Computed values

Calculations on the Si–Cl bond-breaking reaction in the aqueous acid hydrolysis of SiCl3-Cl by H3O⁺ (3 further explicit waters, etchant at 1 mol/L, associative path) with r2SCAN-D4/SMD//B3LYP-D4 (remark: this method missed its lab check; probably too high, as the hydronium must stay beside the bond) yield a Gibbs energy barrier at 25 °C (largest rise from the reactants or any minimum reached first) of 80.3 kJ/mol and a log10 of the Eyring rate per bond in s⁻¹ (25 °C, 1 mol/L of etchant) of -1.3.
Calculations on the AbC/AcB structure of antiparallel (AP) bilayer ZrSe2 (at -2% biaxial strain, sites lettered from the bottom, anions in capitals) with rev-vdW-DF2 (remark: not checked against measurements; rough, as the gap is nearly or fully closed) yield a valence band maximum relative to the vacuum above of -5.456 eV and a conduction band minimum relative to the vacuum above of -5.404 eV.
With CCSD(T)//PBE0-D3(BJ), we obtain for the gas-phase reaction SiMeCl3 → SiCl3 + Me a bond dissociation enthalpy at 298 K of 392.8 kJ/mol.
Calculations on a neutral Y atom interacting with a neutral Te atom in vacuum (lowest electronic state found, spin-unrestricted) with scalar-relativistic r2SCAN yield an expectation value of S² (1.4 Å apart) of 3.76, an expectation value of S² (1.5 Å apart) of 1.21, an expectation value of S² (1.6 Å apart) of 3.76, an expectation value of S² (1.8 Å apart) of 0.76, an expectation value of S² (2 Å apart) of 0.75 and an expectation value of S² (2.2 Å apart) of 0.75.
With r2SCAN+rVV10, we obtain for the etch step *RuOCl + *Cl → RuOCl2(g) (the Ru is an adatom, and takes Cl from the terrace) on Ru(0001) + 6.0 Cl nm⁻² (terrace) (1.01 nm² cell) (remark: the saddle may be that of another motion) a Bader charge of the reacting Cl atom at the transition state of -0.48 e.
With r²SCAN, we obtain for ScNiP (space group Pnma) (r2SCAN structure, axes b < a < c) (remark: its Fermi surface is small, so slight doping could change this greatly) a ballistic conductance per area (across the (001) plane) of 0.0226 ×10¹⁵ S/m², a ballistic conductance per area (across the (100) plane) of 0.0187 ×10¹⁵ S/m², a ballistic conductance per area (across the (010) plane) of 0.0369 ×10¹⁵ S/m², a ballistic conductance per area (across the (110) plane) of 0.0336 ×10¹⁵ S/m², a ballistic conductance per area (across the (101) plane) of 0.0218 ×10¹⁵ S/m² and a ballistic conductance per area (across the (011) plane) of 0.0344 ×10¹⁵ S/m².
Calculations on a Si vacancy near the interface of SiO2 on Si(110) (6.7 Å into the Si from interface 1, at a site bonded to 4 Si, Fermi level at the VBM of Si, against Si) with HSE06 (remark: one site in one model; not checked against measurements) yield a formation energy (charge +1) of 3.95 eV, a formation energy (charge 0) of 4.14 eV and a formation energy (charge -1) of 4.81 eV.
Calculations on a C dangling bond (backed by three Si) near the interface of Al2O3 on 4H-SiC(0001) (0.9 Å into the 4H-SiC from interface 2, the C face, (000-1), of 4H-SiC against Al2O3, total charge 0, reaction: C• + H2 → C-H + H) with HISS (remark: one path at one site in one model; the released atom ends up bonded, not free; the products have a lower arrangement; the same calculation in HSE06 missed its lab check) yield an energy of the final state relative to the neutral dangling bond alone and H2 in the gas of 0.64 eV.